{"compound": "CoAgCuAl", "space_group": "I4̄m2, tetragonal", "system": "(001)-plane biaxial strain: +2%", "method": "DFT-PBEsol", "theoretical bandgap [eV]": 0.00}
{"compound": "ordered In₀.₆Sc₀.₄N", "space_group": "R3̄m, rhombohedral", "method": "DFT-PBE", "theoretical bandgap [eV]": 1.28}
{"compound": "rock-salt KF", "measured": "band gap = 11.0 eV (NaCl structure, approximate value)", "method": "PBE0@PBE", "theoretical bandgap [eV]": 9.18}
{"compound": "GeMn₂O₄", "space_group": "Fd3̄m, cubic", "method": "AM05", "remark": "not the ground state", "theoretical bandgap [eV]": 0.00}
{"compound": "TaNiAl2", "space_group": "I4/mmm", "system": "at 6 GPa", "method": "DFT-r2SCAN", "theoretical bandgap [eV]": 0.00}
{"compound": "InHgS", "space_group": "P4/mmm, tetragonal", "method": "DFT (LDA)", "theoretical bandgap [eV]": 0.00}
{"compound": "ordered Ge₁.₅Si₁.₅N₄", "space_group": "P6̄, hexagonal", "method": "HSEsol", "theoretical bandgap [eV]": 4.44}
{"compound": "Gd2O3", "space_group": "P-3m1", "system": "on the lattice of La2O3", "measured": "unstrained Gd2O3 (bixbyite, Ia-3): band gap = 5.3 eV", "method": "PBE0", "theoretical bandgap [eV]": 5.38}
{"compound": "TaAl₅", "space_group": "R3̄c, rhombohedral", "method": "DFT-PBEsol", "theoretical bandgap [eV]": 0.00}
{"compound": "Zn₆S₃SeTe₂", "space_group": "P3m1, trigonal", "system": "(0001)-plane biaxial strain: -1.6%", "method": "DFT-PBEsol", "theoretical bandgap [eV]": 0.23}
{"compound": "Ti2V2Si3Pd", "space_group": "Pmmm", "system": "on the lattice of Ti2V2Si3Ge", "method": "DFT-r2SCAN", "theoretical bandgap [eV]": 0.00}
{"compound": "Ge₂SbAsTe₅", "space_group": "P3m1, trigonal", "system": "(0001)-plane biaxial strain: +1.6%", "method": "HSE06@PBE", "remark": "doubtful: the step to a band edge, which was taken from another method's bands, may not hold here", "theoretical bandgap [eV]": 0.37}
{"compound": "In₂AlP₂Sb", "space_group": "Imm2, orthorhombic", "system": "(100)-plane biaxial strain: +1.5%", "method": "HSE06@PBE", "theoretical bandgap [eV]": 0.68}
{"compound": "TaWN2", "space_group": "P-6", "system": "on the lattice of TaTiN2", "method": "DFT-PBEsol", "theoretical bandgap [eV]": 0.00}
{"compound": "TiSi₂O₆", "space_group": "C2, monoclinic", "method": "DFT (LDA)", "theoretical bandgap [eV]": 4.25}
{"compound": "Sb₂Se₃", "space_group": "Pnma, orthorhombic", "system": "uniaxially strained by -0.75% along [010]", "measured": "unstrained Sb2Se3 (orthorhombic, Pnma): band gap = 1.2 eV (0 K, approximate)", "method": "HSE06@PBE", "remark": "doubtful: the k-points may have missed a band edge, or a crossing of bands", "theoretical bandgap [eV]": 1.21}